Within DFT-HSE06, RbCdInI5Br [P1] is found to have a mixing energy relative to RbCdInBr6 and RbCdInI6 in the P312 structure of 0.108 meV per atom.